Computed values

crystal; functional; remark; result; measured
Pt(001) on MgO(001) (rock salt structure); r2SCAN+rVV10; this method failed a lab check: a work of adhesion's change between two substrates; "work of separation 1.08 J/m²; work of adhesion (capped at twice the metal surface energy) 1.08 J/m²; Young's contact angle 125 deg"; Pt on MgO: work of adhesion 1.51 J/m² ((100) face, solid metal particles, ultrahigh vacuum, GISAXS particle shape)
HfS2/PbI2 bilayer; r2SCAN+rVV10; -; "adhesion energy 10.5 meV Å⁻²; interface spacing 3.54 Å; interface dipole barrier 0.0777 eV"; -
film of cubic TiN(100) on cubic NaBr(100); r2SCAN+rVV10 with HSE06 band edges; this method failed a lab check: a barrier's change between two metals on one substrate; "n-type Schottky barrier 0.546 eV; p-type Schottky barrier 4.79 eV"; -
RuO2(110)–monolayer GaS interface; r2SCAN+rVV10 with HSE06 band edges; this method failed a lab check: a barrier's change between two contacts, against spectra; "n-type Schottky barrier 1.87 eV; p-type Schottky barrier 1.41 eV"; -
monoclinic NdCuS2(110) covered by cubic NbN(100); r2SCAN+rVV10; -; "d_min (film–substrate) 2.47 Å; potential step due to the interface dipole 0.123 eV"; -
rhombohedral Ba3As2O8(0001) covered by hexagonal Ti(0001); r2SCAN+rVV10; -; "d_min (film–substrate) 2.17 Å; potential step due to the interface dipole 4.76 eV"; -
rhombohedral Tl2O(0001) covered by hexagonal Ti(0001); r2SCAN+rVV10; -; "d_min (film–substrate) 2.75 Å; potential step due to the interface dipole 0.567 eV"; -
junction between Zn0.875Cd0.125Se0.875Te0.125 and HgxZn1−xSe (x = 0.1875) (substrate: GaAs(001)); HSE06 + SOC; -; "conduction band discontinuity ΔEc (positive if higher in Hg0.1875Zn0.8125Se) -0.358 eV; valence band discontinuity ΔEv (positive if higher in Zn0.875Cd0.125Se0.875Te0.125) 0.131 eV; calculated energy gap of Zn0.875Cd0.125Se0.875Te0.125 1.89 eV; calculated energy gap of Hg0.1875Zn0.8125Se 1.66 eV"; -
orthorhombic ZnGeN2(010)/cubic Ba2MgWO6(111); r2SCAN+rVV10 with HSE06 band edges; -; "valence band discontinuity ΔEv (positive if higher in ZnGeN2) 1.38 eV; conduction band discontinuity ΔEc (positive if higher in ZnGeN2) 0.359 eV"; -
film of hexagonal Ru(10-10) on monoclinic Ag2ZnSiS4(010); r2SCAN+rVV10 with HSE06 band edges; this method failed a lab check: a barrier's change between two metals on one substrate; "n-type Schottky barrier 1.54 eV; p-type Schottky barrier 1.44 eV"; -
monoclinic Ba2ZnO3(001)/cubic SrTiO3(110), lattice match 2; r2SCAN+rVV10 with HSE06 band edges; -; "valence band discontinuity ΔEv (positive if higher in Ba2ZnO3) 0.437 eV; conduction band discontinuity ΔEc (positive if higher in Ba2ZnO3) 1.57 eV"; -
MoSSe on PbBi2Te4; r2SCAN+rVV10; -; "adhesion energy 15.3 meV Å⁻²; interface spacing 3.57 Å; interface dipole barrier 0.0178 eV"; -
Fm-3m Pt(100) on Ia-3 Sc2O3(100), fit 3; r2SCAN+rVV10; this method failed a lab check: work of separation; work of separation 1.53 J/m²; -
cubic InP(110)/tetragonal CuAlSe2(101); r2SCAN+rVV10 with HSE06 band edges; -; "valence band discontinuity ΔEv (positive if higher in InP) 0.0430 eV; conduction band discontinuity ΔEc (positive if higher in InP) -0.885 eV"; -
hexagonal MoTe2(0001) covered by cubic LiI(100); r2SCAN+rVV10; -; "work of separation 0.231 J/m²; d_min (film–substrate) 4.03 Å; potential step due to the interface dipole -0.0530 eV"; -
junction between Al0.8125Ga0.1875As0.5P0.5 and In0.125Al0.1875Ga0.6875As (substrate: GaAs(001)); HSE06 + SOC; -; "conduction band discontinuity ΔEc (positive if higher in In0.125Al0.1875Ga0.6875As) 0.0749 eV; valence band discontinuity ΔEv (positive if higher in Al0.8125Ga0.1875As0.5P0.5) -0.599 eV; calculated energy gap of Al0.8125Ga0.1875As0.5P0.5 1.91 eV; calculated energy gap of In0.125Al0.1875Ga0.6875As 1.38 eV"; -
Cmcm Sr3Sn2O7(100) on Pm-3m SrTiO3(100); r2SCAN+rVV10 with HSE06 band edges; -; "valence band discontinuity ΔEv (positive if higher in Sr3Sn2O7) -0.481 eV; conduction band discontinuity ΔEc (positive if higher in Sr3Sn2O7) 0.314 eV"; -
cubic CsH(110) covered by orthorhombic LaFeO3(100); r2SCAN+rVV10; -; "work of separation 0.854 J/m²; d_min (film–substrate) 1.79 Å; potential step due to the interface dipole 2.79 eV"; -
orthorhombic Ba2ZnBi2(010) covered by tetragonal HfO2(001); r2SCAN+rVV10; -; "work of separation 0.855 J/m²; d_min (film–substrate) 2.74 Å; potential step due to the interface dipole 1.46 eV"; -
cubic Mg2Si(111) covered by tetragonal AlInP2(100) [zincblende (110)]; r2SCAN+rVV10; -; "work of separation 0.907 J/m²; d_min (film–substrate) 2.46 Å; potential step due to the interface dipole 1.55 eV"; -
film of trigonal PtTe2(0001) on hexagonal GaN(10-10); r2SCAN+rVV10 with HSE06 band edges; this method failed a lab check: a barrier's change between two metals on one substrate; "n-type Schottky barrier 1.60 eV; p-type Schottky barrier 1.60 eV"; -
cubic TiC(100) covered by hexagonal Dy(0001); r2SCAN+rVV10; -; "work of separation 2.89 J/m²; d_min (film–substrate) 2.40 Å; Φ(Dy) − Φ(TiC) -1.25 eV"; -
monoclinic Lu2Si2O7(110) covered by cubic YSe(100); r2SCAN+rVV10; -; "d_min (film–substrate) 2.35 Å; potential step due to the interface dipole 0.182 eV"; -
Pt(111) deposited on ZrO2(001) (baddeleyite structure); r2SCAN+rVV10 with HSE06 band edges; -; n-type Schottky barrier 1.91 eV; -